Simulation summary

compound  space group  case  theory  result
tetragonal PdPtRhCr  P4mm, No. 99  vanadium atom occupying a Cr lattice site, site fraction 1/8  HSE06  density of states within about 0.4 eV of the Fermi level 0.503 states/eV per atom; spin polarisation near the Fermi level 0.90 %; net spin moment of the cell 1.254 μB; largest spin moment on one atom 3.022 μB
Au4Al  I4/m  neutral Al vacancy, 25-atom cell  WC  density of states within about 0.4 eV of the Fermi level 0.284 states/eV per atom
hexagonal PdPt3CaB  P6/mmm, No. 191  Pt_Pd⁰ defect, 36 atoms per supercell  MS0  density of states within about 0.4 eV of the Fermi level 0.453 states/eV per atom
Ta7W5  Cmmm  neutral Ta-on-W antisite (next to 8 Ta), 24-atom cell  r²SCAN  density of states within about 0.4 eV of the Fermi level 0.841 states/eV per atom
orthorhombic Co6WTa  Pmm2, No. 25  -  GGA-PBEsol  density of states within about 0.4 eV of the Fermi level 1.104 states/eV per atom; spin polarisation near the Fermi level -10.93 %; largest spin moment on one atom 0.623 μB
Sc2AsTe  P63/mmc  (11-20) surface, 3.9 Å film  r²SCAN  density of states within about 0.4 eV of the Fermi level 0.660 states/eV per atom
rhombohedral Bi6AuPd3Sb2  R-3, No. 148  Zn_Au defect, site fraction 1/4  optB88-vdW  density of states within about 0.4 eV of the Fermi level 0.443 states/eV per atom
tetragonal Zr2Si (dizirconium silicide)  I4/mcm, No. 140  Ti_Zr defect, site fraction 1/16  SCAN  density of states within about 0.4 eV of the Fermi level 0.559 states/eV per atom
trigonal W2NbTaSe8  P3m1, No. 156  In_W defect (site 2 of 2), site fraction 1/8  rVV10  density of states within about 0.4 eV of the Fermi level 0.541 states/eV per atom
YCu3Ga2  P63/mmc  neutral Cu vacancy (12-fold site), 36-atom cell  r2SCAN+SOC  density of states within about 0.4 eV of the Fermi level 0.419 states/eV per atom
trigonal In3Ag3Ni4  P-3m1, No. 164  Ni_i⁰ defect, 30 atoms per supercell  GGA-PBEsol  density of states within about 0.4 eV of the Fermi level 0.568 states/eV per atom
rhombohedral Co8ZrSc3  R3m, No. 160  Cd_Sc defect (next to 12 Co, 1 Sc and 3 Zr), site fraction 1/9  HSEsol  density of states within about 0.4 eV of the Fermi level 0.421 states/eV per atom; spin polarisation near the Fermi level 4.31 %; net spin moment of the cell 34.01 μB; largest spin moment on one atom 1.879 μB
tetragonal MoTaN  P4/nmm, No. 129  As_N defect, As doping level: 12.5%  MVS  density of states within about 0.4 eV of the Fermi level 0.244 states/eV per atom
tetragonal ZrS (zirconium monosulfide)  P4/nmm, No. 129  Br_S defect, site fraction 1/16  optB86b-vdW  density of states within about 0.4 eV of the Fermi level 0.598 states/eV per atom
tetragonal GaCuPd6  P4/mmm, No. 123  V_Pd⁰ defect (site 1 of 2), 32 atoms per supercell  HLE17  density of states within about 0.4 eV of the Fermi level 0.716 states/eV per atom
rhombohedral CuGePS  R3m, No. 160  Ga_Ge defect, site fraction 1/13  HSE06  density of states within about 0.4 eV of the Fermi level 0.132 states/eV per atom